First-principles data

## transition state for N penetration into the Al-terminated NiAl(100) surface, 1.5 N atoms/nm², between its most stable site on the surface and that up to 2.15 Å deep
rev-vdW-DF2 results
vibrational frequency of N in the fixed host (lower of two modes across the path): 433 cm⁻¹
vibrational frequency of N in the fixed host (higher of two modes across the path): 616 cm⁻¹